Simulation summary

[DFT-r2SCAN] In₃GaAl₃P₇ (R3m), point defect Mg_In (site 1 of 3), 1 of 9 replaced: substitutional energy = 0.20 eV
[SCAN] Au₃Ag (P6₃/mmc), point defect V_Au⁰, 24-atom host supercell, Ag-rich regime (remark: doubtful: it includes the strain energy of another functional's geometry): ΔEf = 0.82 eV